compound & space group & case & functional & remark & result \\
\hline
RbGdO$_2$ (11$\bar{2}$0) & R$\bar{3}$m & slab thickness = 7.0 Å & r²SCAN & - & ionization potential (IP) 3.29 eV \\
Ca4Pt2Pd & R-3m & - & SOGGA11 & - & average volume per atom 25.5 Å^3/atom \\
Tl$_2$TeCl$_4$Br$_2$ & I4/m & - & HSE & - & theoretical E$_g$ 3.13 eV \\
CdIn$_4$P$_4$S & R3m & Ge dopant on an In site (Ge$_{In}$) (site 4 of 4), 1 of 16 replaced & HISS & - & theoretical E$_{gap}$ (HOMO-LUMO) 0.000 eV \\
NiZn$_2$Al$_6$ & P31m & neutral Al vacancy (V$_{Al}$) (4-fold site), cell size N$_{atoms}$ = 27 & DFT-LDA & - & density of states within about 0.4 eV of the Fermi energy 0.375 states/eV per atom \\
Bi$_2$STeI$_2$ & - & nanosheet & r2SCAN+D4 & doubtful & ionization potential (IP) 6.37 eV \\
InGaS$_2$ & I4/mcm & Cd dopant on a Ga site (Cd$_{Ga}$), 1 of 8 replaced & AM05 & doubtful: it includes the strain energy of another functional's geometry & substitution energy 0.99 eV \\
PtAl$_4$Si & P4/mmm & Cu dopant on a Si site (Cu$_{Si}$), 1 of 4 replaced & HSE & - & density of states within about 0.4 eV of the Fermi energy 0.212 states/eV per atom \\
Rb$_2$Li$_2$ZrTe$_4$ & C2 & neutral Li vacancy (V$_{Li}$) (site 2 of 2), cell size N$_{atoms}$ = 36 & HSE & doubtful: the moment doesn't fit the electron count, so bands are partly filled on this k-mesh & theoretical largest spacing between adjacent energy levels near the Fermi level 2.149 eV; theoretical E$_{gap}$ (HOMO-LUMO) 0.000 eV; M$_{tot}$ per cell 0.504 Bohr magnetons; maximum spin magnetic moment on a single atom 0.072 Bohr magnetons \\
GeSb$_4$Se$_7$ & P$\bar{3}$m1 & Br dopant on a Se site (Br$_{Se}$) (site 3 of 4), 1 of 28 replaced & r2SCAN+rVV10 & - & substitution energy 0.16 eV \\
MgZrCo (110) & Cmcm & slab thickness = 12.4 Å & GGA-PBEsol & - & E$_{vac}$ − E$_F$ 2.93 eV \\
Ca3Ag2Zn & P4/mmm & - & GGA-PBEsol & - & lowest ω$_{opt}$(Γ) (< 0 if imaginary) 63.02 cm-1 \\
CoNi$_7$ & P$\bar{6}$m2 & neutral Ni vacancy (V$_{Ni}$) (site 2 of 3), cell size N$_{atoms}$ = 24 & optPBE-vdW & - & density of states within about 0.4 eV of the Fermi energy 1.532 states/eV per atom; electron spin polarization in an energy window around E$_F$ -68.33 %; M$_{tot}$ per cell 17.34 Bohr magnetons; maximum spin magnetic moment on a single atom 1.781 Bohr magnetons \\
Sr$_8$Rh$_5$ & Pm$\bar{3}$m & neutral Rh vacancy (V$_{Rh}$) (site 3 of 3), 26-atom host supercell, Sr-rich regime & GGA-PBEsol & - & formation enthalpy 0.06 eV \\
Sr2MgZn & - & (110) film, about 14 Å thick (on the ordered crystal's own axes), with Ag for the outermost Zn & GGA-PBEsol & - & E$_{vac}$ − E$_F$ 2.74 eV \\
Pd$_5$Sn (10$\bar{1}$0) & R32 & slab thickness = 4.2 Å & HSE12s & - & density of states within about 0.2 eV of the Fermi energy 0.346 states/eV per atom \\
Sc4InSnC2 & P-6m2 & Ta substituting for Sc (site 1 of 2), 1 in 16 & r²SCAN & - & density of states within about 0.4 eV of the Fermi energy 0.396 states/eV per atom \\
Ga$_6$N$_2$P$_3$As & Cm & - & PET-OMat-S+D3(BJ) (machine-learned potential) & - & E$_f$ -0.29 eV per atom \\
InSb (indium monoantimonide) & P3m1 & Re dopant on an In site (Re$_{In}$), 1 of 18 replaced & r2SCAN+D3(BJ)-ATM & doubtful: the moment doesn't fit the electron count, so bands are partly filled on this k-mesh & theoretical E$_{gap}$ (HOMO-LUMO) 0.000 eV \\
Ca$_2$Cu$_3$InGa$_4$ & P$\bar{4}$m2 & Pb dopant on an In site (Pb$_{In}$), 1 of 4 replaced & r2SCAN+rVV10 & - & substitution energy 0.51 eV \\
MgGaNO (100) & Pca2$_1$ & slab thickness = 14.0 Å & HSE & - & ionization potential (IP) 5.67 eV \\
Ga$_3$AlPAs$_3$ & Pc & - & r²SCAN & - & lattice constant a 6.895 Å; b-axis lattice constant 6.894 Å; lattice parameter c 6.893 Å \\
Cs$_2$TaClBr$_5$ & I4mm & - & DFT-LDA & - & density of states within about 0.4 eV of the Fermi energy 0.766 states/eV per atom \\
Rh$_3$PtAl$_4$ & P4/mmm & neutral Rh antisite on the Al site (Rh$_{Al}$) (next to 8 Rh), pure-element reservoirs, 32-atom supercell & r²SCAN & - & formation enthalpy 3.06 eV \\